DFT results

Ga1 Pd3 Sc2 in No. 164 by r2SCAN, from the Fermi surface => ⟨ω_p⟩ 4.26 eV